The band of the skeletal bend at N bonded to two C and two Ru (mixed with the antisymmetric Ru-N stretch of N bonded to two C and two Ru; skeletal bend at Ru bonded to N and 9 Ru; the lower in wavenumber of 2 such; one mode per cell) at the reacting site after the step Ti(NMe2)4 → Ti(NMe2)3* + NMe2* on clean Ru(0001) surface (1.0 nm² cell) was studied in PBEsol (remark: such values missed their lab check in r2SCAN+rVV10; the product may have lower forms), where its harmonic vibrational wavenumber ν̃ equals 403 cm^-1. The band of the bend of OH bonded to Si (mixed with the Si-O stretch of OH bonded to Si; motion of the slab's own bonds; 2 modes per cell) at the reacting site before the step O-HfBr3* + H → O-HfBr2* + HBr (earlier: HfBr4 binds at O-H and loses Br as HBr) on OH-terminated α-cristobalite SiO2(101) with 4.9 single Si-OH groups per nm² (1.6 nm² cell) was studied in rev-vdW-DF2 (remark: such values missed their lab check in r2SCAN+rVV10; less sure, as it couples to atoms that were held), where its harmonic freq. (intensity-weighted avg.) equals 854 cm^-1. Within rev-vdW-DF2, the band of the O-H stretch of OH bonded to Ga (one mode per cell) at the reacting site before the step O-SiH3* + H2O → O-SiH2(OH)* + H2 (earlier: SiH3(NiPr2) binds at O-H and loses NiPr2 as HNiPr2) on OH-terminated amorphous InGaZnO4 (6.9 OH nm⁻²) (1.2 nm² cell) (remark: such values missed their lab check in r2SCAN+rVV10; one small patch, and a learned potential made the glass) is found to have a harmonic vibrational wavenumber ν̃ of 3671 cm^-1. The band of the Hf-O stretch of O bonded to Hf and Mo (mixed with the antisymmetric Hf-O stretch of O bonded to three Hf and Mo; the higher in wavenumber of 2 such; 2 modes per cell) at the reacting site after the step O-H* + O-MoO2Cl* → (O)2MoO2* + HCl (earlier: MoO2Cl2 binds at O-H and loses Cl as HCl) on hydroxylated monoclinic HfO2(-111) slab carrying 2.3 bridging and 2.3 terminal OH groups per square nanometer (1.3 nm² cell) was studied in rev-vdW-DF2 (remark: such values missed their lab check in r2SCAN+rVV10; other bonds also changed, which the equation doesn't show; the product may have lower forms; less sure, as it couples to atoms that were held), where its harmonic freq. (intensity-weighted avg.) equals 516 cm^-1. Within rev-vdW-DF2, the band of the up-and-down vibration of H bonded to three Mo (mixed with the in-plane vibration of H bonded to three Mo; one mode per cell) at the reacting site after the step H2O → OH* + H* (H2O dissociates at a bond to H) on bare Mo(110) (1.1 nm² cell) (remark: such values missed their lab check in r2SCAN+rVV10; the product may have lower forms) is found to have a harmonic vibrational wavenumber ν̃ of 1235 cm^-1. The band of the bend of NH bonded to two Si (the highest in wavenumber of 3 such; one mode per cell) at the reacting site after the step N-H* + HfI4 → N-HfI3* + HI on β-Si3N4(0001) (NH2: 6.0 nm⁻², NH: 6.0 nm⁻²) (1.5 nm² cell) was studied in PBEsol (remark: such values missed their lab check in r2SCAN+rVV10; the product may have lower forms), where its harmonic vibrational wavenumber ν̃ equals 1264 cm^-1. A pair made of gallium-site iron and a beryllium interstitial defect in alpha-GaN (charge +2, Cs symmetry, local vibrational mode: the highest of 5) was studied in PBEsol at r²SCAN's lattice, where its ω_harm equals 828 cm^-1. The band of the Si-Si stretch of SiH3 bonded to Si (mixed with the Si-Si stretch of SiH2 bonded to two Si; motion of the slab's own bonds; one mode per cell) at the reacting site before the step Si2H5* → SiH* + SiH4(g) (at two bonded surface atoms (Si-Si2H5 and Si-H)) on otherwise hydrogen-terminated Si(110) surface (1.3 nm² cell) was studied in PBEsol (remark: less sure, as it couples to atoms that were held), where its harmonic vibrational wavenumber ν̃ equals 400 cm^-1. The band of the C-C stretch of CH3 bonded to C (mixed with the rock of CH3 bonded to C; the higher in wavenumber of 2 such; 2 modes per cell) at the reacting site after the step N-H* + Hf(NEtMe)4 → N-Hf(NEtMe)3* + HNEtMe on AlN(10-10) surface with each top-layer Al capped by one NH2 and each top-layer N by one H (0.9 nm² cell) was studied in PBEsol (remark: the product may have lower forms), where its harmonic freq. (intensity-weighted avg.) equals 1035 cm^-1.